First-principles data

PBEsol run on Ca2Ni12As7 (space group P-6), r2SCAN structure finished: Fermi velocity averaged over the Fermi surface = 2.26 ×10⁵ m/s
r2SCAN with semicore states run on amorphous InGaZnO4 of low density (4.75 g/cm³), O atom (bonded to 1 In, 1 Ga and 1 Zn at 1.86 to 2.13 Å), defect-free, quenched sample 5 (remark: such values missed their lab check; a learned potential made the glass) finished: C_Q (e²qQ/h) of ¹⁷O = 5.24 MHz